[PW91] tantalum tungsten molybdenum arsenide (TaWMoAs3) in P3m1, no. 156 (remark: doubtful: it includes the strain energy of another functional's geometry): formation enthalpy = -0.09 eV/atom
[DFT-PBEsol] palladium nickel silicide (PdNiSi4) in R-3m, no. 166: formation enthalpy = -0.35 eV/atom
[DFT-PBEsol] hafnium zirconium nitride (Hf3ZrN4) in Pm-3m, no. 221: formation enthalpy = -1.95 eV/atom
[DFT-PBEsol] AlCu intermetallic in Pmmn, no. 59: formation enthalpy = -0.16 eV/atom [measured: AlCu (C2/m): formation enthalpy = -9.8 kcal/mol, or -0.212 eV/atom (298 K)]
[DFT-r2SCAN] WMoGeSi3 in P4mm, no. 99: formation enthalpy = -0.28 eV/atom
[DFT (LDA)] vanadium tungsten nitride (VW3N4) in P-6m2, no. 187 (remark: doubtful: it includes the strain energy of another functional's geometry): formation enthalpy = -0.82 eV/atom
[PBE+D3] high-pressure rhombohedral KO3Cl: formation enthalpy = -0.93 eV/atom [measured: KO3Cl (P21/m): formation enthalpy = -0.82444 eV/atom (298.15 K)]
[PET-OMAD-S (machine-learned potential)] CdIn2 in Fm-3m: formation enthalpy = 0.05 eV/atom
[DFT-PBEsol] niobium hafnium carbide (Nb2HfC) in P6_3/mmc, no. 194: formation enthalpy = -0.34 eV/atom
[PET-OMAD-S (machine-learned potential)] Zr2VCN2 in I4mm: formation enthalpy = -1.29 eV/atom
[DFT-r2SCAN] WSiC2 in P3m1: formation enthalpy = 0.16 eV/atom
[DFT-PBEsol] γ-VH2: formation enthalpy = -0.31 eV/atom
[DFT-PBE] MoTiN2 in R3m: formation enthalpy = -0.78 eV/atom
[DFT-PBEsol] B3As2Sb in I-4m2, no. 119: formation enthalpy = 0.16 eV/atom
[revPBE] lanthanum ruthenium silicide (LaRuSi3) in I4mm, no. 107 (remark: doubtful: it includes the strain energy of another functional's geometry): formation enthalpy = -0.68 eV/atom
[rSCAN] wurtzite ZnSe in P63mc: formation enthalpy = -0.85 eV/atom [measured: ZnSe (zincblende, F-43m): formation enthalpy = -163.2 kJ/mol (300 K)]